tetragonal BaCaBi [I4/mmm] / SevenNet-0 (machine-learned potential) / lowest optical phonon at the zone centre (negative if imaginary): 26.13 cm⁻¹